Formula, Space group, Case, Functional, Remark, Result
TaNiSi, F-43m, at 5 GPa, PBEsol, -, density of electronic states g(E) within roughly 0.2 eV on either side of the Fermi level 0.726 states/eV per atom; average Fermi velocity 3.870 10⁵ m/s; direction-averaged Drude plasma frequency 4.821 eV; direction-averaged ρλ 9.024 10⁻¹⁶ Ω m²
Pb3SnSTe2Se, "Pm, monoclinic", -, optB88-vdW, doubtful: the gap is so narrow that the bands may be inverted, direction-averaged hole mass mh (harmonic mean) 0.219 m0
YTiN2, R-3m, -, HSE06, -, density of electronic states g(E) within roughly 0.2 eV on either side of the Fermi level 0.249 states/eV per atom; average Fermi velocity 7.331 10⁵ m/s
ordered In0.8Ga0.2As0.8Sb0.2, "I-4m2, tetragonal", ε_biax = +0.75% in the (001) plane, HSE06, -, calculated minimum direct band gap 0.204 eV; total energy per atom referenced to zero strain 0.818 meV atom⁻¹; average in-plane stress (tensile positive) 0.609 GPa
AlCaSr2, "P4mm, tetragonal", -, HISS, doubtful, average Fermi velocity 3.873 10⁵ m/s
AlIn2La3, "P-3m1, trigonal", -, r2SCAN+SOC, -, density of electronic states g(E) within roughly 0.2 eV on either side of the Fermi level 0.399 states/eV per atom
TiGe2O6, "P-31m, trigonal", -, rigid-ion Morse (force field), -, second-order elastic constant C44 120.1 GPa; VRH Poisson's ratio 0.271; isotropic aggregate VP 8.739 km s⁻¹; isotropic aggregate VS 4.902 km s⁻¹; Debye temperature from elastic constants 759.1 K
WVGe4, "C2/m, monoclinic", -, HSE06, -, density of electronic states g(E) within roughly 0.2 eV on either side of the Fermi level 0.294 states/eV per atom
Cu2ZnBr4, P-42m, -, GFN1-xTB (tight binding), -, volume per atom 27.0 A^3/atom
CdKSbCl6, "P312, trigonal", -, SCAN, doubtful: it includes the strain energy of another functional's geometry, formation energy from the elements -1.41 eV atom⁻¹
Cd2ZnLa3, "P4/mmm, tetragonal", -, HSE06, -, second-order elastic constant C33 63.72 GPa; second-order elastic constant C44 33.45 GPa; VRH Poisson's ratio 0.274; isotropic aggregate VP 3.394 km s⁻¹; isotropic aggregate VS 1.893 km s⁻¹; Debye temperature from elastic constants 203.3 K
MgCd, P4/mmm, -, AM05, -, calculated Eg 0.00 eV